{"compound": "Cs2PbP2", "space_group": "Ibam", "method": "r²SCAN", "total magnetic moment per atom [Bohr magnetons per atom]": 0.0}
{"compound": "CaPb2F6", "space_group": "P-62m", "method": "r²SCAN", "total magnetic moment per atom [Bohr magnetons per atom]": 0.0}
{"compound": "BaLa2O4", "space_group": "Fd-3m", "method": "a learned potential, at 300 K with vibrations, on a structure that the potential relaxed and DFT didn't", "finite-temperature volume V at 300 K (MLIP, vibrations included) [A^3/atom]": 20.54}
{"compound": "Hg3ZrTe2Br6", "space_group": "R-3m", "method": "r²SCAN+rVV10", "calculated Kane energy parameter of the lowest vertical band-to-band transition [eV]": 0.05}
{"compound": "MgThS3", "space_group": "Cmcm", "method": "HSE06", "E_form [eV atom⁻¹]": -2.0}
{"compound": "ThPtGe", "space_group": "F-43m", "method": "r²SCAN", "cell volume per atom [A^3/atom]": 24}
{"compound": "AgO", "space_group": "P21/c", "method": "HSE06", "total magnetic moment per atom [Bohr magnetons per atom]": 0.0}
{"compound": "coesite (silica)", "experiment": "SiO2 (amorphous): band gap 8.9 eV (approximate)", "method": "HSE06", "calculated band-gap energy [eV]": 7.7}
{"compound": "ScZn10Al2", "space_group": "Immm", "method": "r²SCAN+rVV10", "cell volume per atom [A^3/atom]": 15}
{"compound": "yttrium sesquichloride", "space_group": "C2/m", "method": "r²SCAN+D4", "cell volume per atom [A^3/atom]": 26}
{"compound": "Ba4OCl6", "space_group": "P63mc", "method": "r²SCAN+rVV10", "E_form [eV atom⁻¹]": -3.1}
{"compound": "Rb2KAs", "space_group": "Fm-3m", "method": "r²SCAN+rVV10", "static dielectric constant": 19}
{"compound": "LuRhCd4", "space_group": "F-43m", "method": "r²SCAN", "E_form [eV atom⁻¹]": -0.2}
{"compound": "BaSmNi2O5", "space_group": "P4/mmm", "method": "r²SCAN", "cell volume per atom [A^3/atom]": 13}
{"compound": "Ca4Ga3Si5", "space_group": "Fmm2", "method": "r²SCAN", "total magnetic moment per atom [Bohr magnetons per atom]": 0.0}
{"compound": "Rb4KF5", "space_group": "I4/m", "method": "r²SCAN", "calculated lowest direct bandgap [eV]": 6.46}
{"compound": "K3Cu8Te10", "space_group": "Immm", "method": "r²SCAN", "E_form [eV atom⁻¹]": -0.4}
{"compound": "(NO2)PF6", "space_group": "C2/m", "method": "optB86b-vdW", "cell volume per atom [A^3/atom]": 12}
{"compound": "Pt3Ga2Al3Si", "space_group": "Imm2", "system": "wavelength: 532, thickness: 10", "method": "PBEsol", "smallest principal value of ħω_p [eV]": 6.41, "R(532 nm) [%]": 62, "−ε1/ε2 at 532 nm": 1.31, "L*": 86, "CIE a*": 2, "colour coordinate b*": 48}
{"compound": "LiSn4Se8", "space_group": "F-43m", "method": "r²SCAN+rVV10", "cell volume per atom [A^3/atom]": 26}
{"compound": "Mn3Br8", "space_group": "C2/m", "method": "r²SCAN+rVV10", "remark": "the magnetic order is undecided", "max. atomic moment [μ_B]": 4.37, "Js [T]": 0.13, "E(lowest non-FM order) − E(FM) [meV per magnetic atom]": -2}
{"compound": "SrB2S4", "space_group": "Cc", "method": "r²SCAN", "crystallographic density Dx [g/cm^3]": 2.53, "energy above the convex hull of competing phases [meV atom⁻¹]": 12, "E_coh per atom [eV atom⁻¹]": 4.80}
{"compound": "CaTi3N4", "space_group": "R-3m", "method": "r²SCAN", "cell volume per atom [A^3/atom]": 10}
{"compound": "Th3RhAl3Si2", "space_group": "P-62m", "method": "phonons alone in PBEsol, at 300 K", "electronic mean free path ℓ at T = 300 K [nm]": 4.6}